Calculated properties

compound & space group & case & method & remark & top optical phonon [cm-1] \\
\hline
AuGaTe2 & P1 & +1% biaxial strain in the (001) plane & PET-OMat-S+D3(BJ) (machine-learned potential) & without LO-TO splitting & 234 \\